Calculated properties

- HfCl4 adsorbed on Ge(111), with one H on each top Ge atom, coverage 0.80 per nm², intact: HSE06-D3//r²SCAN+rVV10 (remark: not checked against measurements) adsorption energy (negative if bound) -0.65 eV
- BuNH2 adsorbed on Si(100)-(2×1), with one OH and one H on each dimer, and every OH on the same side of the row, not dissociated, surface concentration 0.85E14 cm-2: HSE06-D3//r²SCAN+rVV10 (remark: not checked against measurements) adsorption energy (negative if bound) -0.96 eV
- C2H4(ads) on PtSi(011) (b < a < c setting) with outermost Si layer: r²SCAN+rVV10//rev-vdW-DF2 (remark: the same calculation in rev-vdW-DF2 missed its lab check) adsorption energy (negative if bound) -2.14 eV, formation energy (against CH4(g) and H2(g)) 0.48 eV
- CH3F on an otherwise clean Ir(111) surface, not dissociated, surface concentration 0.98E14 cm-2: vdW-DF2 (remark: the same calculation in r2SCAN+rVV10 missed its lab check) adsorption energy (negative if bound) -0.23 eV
- SiCl2 adsorbed on Si-terminated C54-TiSi2(111): rev-vdW-DF2 (remark: this method missed its lab check) adsorption energy (negative if bound) -1.96 eV, formation energy (against HCl(g), SiH4(g) and H2(g)) -2.16 eV
- HCl adsorbate on the Al/Ni-terminated NiAl(110) facet: RPBE//rev-vdW-DF2 (remark: the same calculation in rev-vdW-DF2 missed its lab check) adsorption energy (negative if bound) 0.00 eV
- HI adsorbed on Ru(0001) precovered with 5.9 I per nm², 1.02 nm² cell: RPBE//rev-vdW-DF2 (remark: the same calculation in rev-vdW-DF2 missed its lab check on clean surfaces) adsorption energy (negative if bound) 0.16 eV
- PhSH adsorbed on amorphous SiO2 with 4.1 Si-CH3 per nm², not dissociated, surface concentration 0.69E14 cm-2: rev-vdW-DF2//r²SCAN+rVV10 (remark: not checked against measurements; one small patch, and a learned potential made the glass) adsorption energy (negative if bound) -0.71 eV
- ZnEt2 adsorbed on bare NiSi(010), in the setting Pnma, whose b is the shortest axis, not dissociated, surface concentration 0.44E14 cm-2: r²SCAN+rVV10 (remark: not checked against measurements; the thin slab distorts; the surface is metastable, as it has a lower form; at best metastable, as a reacted form is lower in r2SCAN+rVV10) adsorption energy (negative if bound) -1.47 eV
- InMe3 adsorbed on bare monoclinic HfO2(-111), not dissociated, surface concentration 0.76E14 cm-2: rev-vdW-DF2//r²SCAN+rVV10 (remark: not checked against measurements) adsorption energy (negative if bound) -1.16 eV
- SiH2 adsorbate on a fluorinated α-Al2O3(0001) slab, 15.3 bridging F atoms/nm², not dissociated, surface concentration 0.73E14 cm-2: rev-vdW-DF2//r²SCAN+rVV10 (remark: not checked against measurements; at best metastable, as a reacted form is lower in r2SCAN+rVV10) adsorption energy (negative if bound) -0.26 eV
- SiH4* on N(CH3)2-precovered Mo(110), 2.7 N(CH3)2 nm⁻², cell cross-section 1.12 nm^2: RPBE//rev-vdW-DF2 (remark: the same calculation in rev-vdW-DF2 missed its lab check on clean surfaces; the layer rearranges into a higher form than its reference, and a lower one may exist; an adsorbed state may be short-lived; it may split as it lands) adsorption energy (negative if bound) -1.55 eV, change in adsorption energy from the clean surface (positive if weaker) 0.28 eV